Calculated properties

polar orthorhombic (Pca21) ZrO2 with Ba on 6.25% of the cation sites and compensating vacancies on 3.12% of the O sites, (111) film at 0% biaxial strain, one quasi-random Zr30Ba2O62 cell, single domain, axis 1 the long one and 3 along the polarization as counted from fluorite / LDA (remark: not checked against measurements) / piezoelectric strain coefficient d33,f of a clamped thin film, normal to the film plane -4.26 pm/V
wurtzite AlN with 33.3% Sc on the cation sublattice, (0001) film at -3% biaxial strain, one quasi-random Al32Sc16N48 cell, single domain / LDA (remark: not checked against measurements) / piezoelectric strain coefficient d33,f of a clamped thin film, normal to the film plane 6.07 pm/V
wurtzite ZnO with 25% Sr on the cation sublattice, stress-free, one quasi-random Zn36Sr12O48 cell, single domain / HSE06 (remark: the same calculation in r2SCAN+rVV10 missed its lab check) / film piezoelectric modulus d33,f under substrate clamping, along c 8.96 pm/V
ZrO2:(Y,V) in the polar Pca2₁ phase, on 9.38% and 9.38% of cation sites respectively, stress-free, one quasi-random Zr26Y3V3O64 cell, single domain, axis 1 the long one and 3 along the polarization as counted from fluorite / r2SCAN+rVV10 (remark: not checked against measurements; the polar phase is strongly distorted; functionals disagree widely) / film piezoelectric modulus d33,f under substrate clamping, along c -26.22 pm/V
ZrO2:(Al,Ta) in the polar Pca2₁ phase, on 6.25% and 6.25% of cation sites respectively, (001) film at -2% biaxial strain, one quasi-random Zr28Al2Ta2O64 cell, single domain, axis 1 the long one and 3 along the polarization as counted from fluorite / r2SCAN+rVV10 (remark: not checked against measurements; functionals disagree widely) / piezoelectric strain coefficient d33,f of a clamped thin film, normal to the film plane -2.32 pm/V
wurtzite AlN with Sc on 16.7% of the cation sites, (0001) film at +3% biaxial strain, one quasi-random Al40Sc8N48 cell, single domain / r2SCAN (remark: not checked against measurements) / piezoelectric strain coefficient d33,f of a clamped thin film, normal to the film plane 13.36 pm/V
Pca2₁ ZrO2 with 12.5% Ga on cation sites, compensated by vacancies on 3.12% of O sites, (111) film at +2% biaxial strain, one quasi-random Zr28Ga4O62 cell, single domain, axis 1 the long one and 3 along the polarization as counted from fluorite / r2SCAN+rVV10 (remark: not checked against measurements; the polar phase is strongly distorted) / piezoelectric strain coefficient d33,f of a clamped thin film, normal to the film plane 1.42 pm/V
polar orthorhombic (Pca21) HfO2 with Al on 12.5% of the cation sites, Ce on 6.25% of the cation sites and compensating vacancies on 3.12% of the O sites, stress-free, one quasi-random Hf26Al4Ce2O62 cell, single domain, axis 1 the long one and 3 along the polarization as counted from fluorite / PBEsol (remark: not checked against measurements) / film piezoelectric modulus d33,f under substrate clamping, along c -7.70 pm/V
w-AlN:La with La at 16.7% of cation sites, filling adjacent (0001) cation layers successively, stress-free, Al40La8N48 cell, single domain / PBEsol (remark: the same calculation in r2SCAN+rVV10 missed its lab check) / film piezoelectric modulus d33,f under substrate clamping, along c 5.69 pm/V
wurtzite AlN with Gd on 16.7% of the cation sites, (0001) film at -3% biaxial strain, one quasi-random Al40Gd8N48 cell, single domain / PBEsol (remark: the same calculation in r2SCAN+rVV10 missed its lab check) / piezoelectric strain coefficient d33,f of a clamped thin film, normal to the film plane 3.18 pm/V
Pca2₁ ZrO2 with 12.5% Gd on cation sites, compensated by vacancies on 3.12% of O sites, (111) film at +2% biaxial strain, one quasi-random Zr28Gd4O62 cell, single domain, axis 1 the long one and 3 along the polarization as counted from fluorite / PBEsol (remark: not checked against measurements; the polar phase is strongly distorted; a more distorted form of the stress-free polar phase is lower; functionals disagree widely) / piezoelectric strain coefficient d33,f of a clamped thin film, normal to the film plane 6.29 pm/V
polar orthorhombic (Pca21) ZrO2 with Er on 6.25% of the cation sites and compensating vacancies on 1.56% of the O sites, (001) film at +2% biaxial strain, one quasi-random Zr30Er2O63 cell, single domain, axis 1 the long one and 3 along the polarization as counted from fluorite / PBEsol (remark: not checked against measurements) / piezoelectric strain coefficient d33,f of a clamped thin film, normal to the film plane -6.05 pm/V